SnGe₂CSi₈ in No. 5
functional: TPSS
remark: doubtful: it includes the strain energy of another functional's geometry
enthalpy of mixing ΔH_mix from the C2221 end members SnGeSi₄ and GeCSi₄: 93.42 meV/atom